First-principles data

* In2AuAgMg2Te6 (P1): r²SCAN energy of mixing from MgAgInTe3 and MgAuInTe3 in the Cm structure 0.873 meV/atom